First-principles data

Al4GeSiO10 (space group Amm2, No. 38), neutral O vacancy (site 5 of 6), supercell of 48 atoms; vdW-DF-C09; calculated widest gap near the Fermi level: 3.758 eV; calculated gap between filled and empty levels: 3.758 eV
TaAg8 (space group I4/mmm, No. 139); PET-OMAD-S (machine-learned potential); elastic constant C44: 62.90 GPa; highest zone-centre vibration of the computed cell: 159.2 cm⁻¹; Poisson's ratio (Hill average): 0.385; longitudinal speed of sound in a polycrystal: 3.809 km/s; transverse speed of sound in a polycrystal: 1.646 km/s; elastic Debye temperature: 216.5 K
Na3Mn2SbO6 (space group C2/m, No. 12), neutral Sb vacancy, supercell of 48 atoms; DFT-LDA; net spin moment of the cell: 1 μB; largest spin moment on one atom: 4.729 μB
Ge4S2SeTe(11-20) surface (space group R3m, No. 160), thickness t = 9.8 Å; HSEsol; ionization energy: 5.2 eV
InAlBP3 (space group P3m1); GW (G0W0 from r²SCAN); calculated band gap: 0.9 eV
MgAl2Se4 (space group R-3m, No. 166), 2D sheet, 1L nanosheet; r²SCAN+D4; electron affinity: 3.2 eV
BaCaLa (space group P4/nmm, No. 129), neutral Ca-on-La antisite, supercell of 24 atoms; DFT (r2SCAN); mean outward shift of the defect site's first shell of neighbours: 0.043 Å; largest shift of a host atom: 0.125 Å
Ni4Bi2Sb2AsP3 (space group P1, No. 1); MS-PBEl (remark: doubtful: it includes the strain energy of another functional's geometry); energy of mixing from Ni2BiSbAs2 and Ni2BiSbP2 in the P21 structure: 6.374 meV/atom
LiAuP2 (space group C2/m, No. 12); DFT (r2SCAN); shortest distance between two atoms: 2.229 Å
A15 Nb3Ge (space group Pm-3n), Sc substituting for Ge, 1 in 8; optB88-vdW (remark: doubtful: it includes the strain energy of another functional's geometry); substitution energy: 0.9 eV
ZrTiTe3(010) surface (space group P21/m, No. 11), thickness t = 7.6 Å; DFT (r2SCAN); ionization energy: 4.7 eV
CuIn (space group P6/mmm), (10-10) surface, 15.3 Å film; DFT (PBEsol); work function: 4.4 eV
Ti3Ru2Cu (space group P4/mmm, No. 123), neutral Ti-on-Ru antisite, 24-atom supercell, elemental reference states; DFT (r2SCAN); formation energy: 2.2 eV
CuAsO4(110) surface (space group I41md, No. 109), thickness t = 4.5 Å; optB88-vdW; electron affinity: 7.5 eV
Tl2VF6 (space group Fm-3m, No. 225), neutral Tl-on-vanadium antisite, supercell of 36 atoms; DFT (r2SCAN); spin polarisation near the Fermi level: 99.93 %; net spin moment of the cell: 2 μB; largest spin moment on one atom: 0.584 μB
Co4NiIn5 (space group P4/mmm, No. 123); DFT (PBEsol) (remark: without LO-TO splitting); highest zone-center phonon frequency: 204 cm-1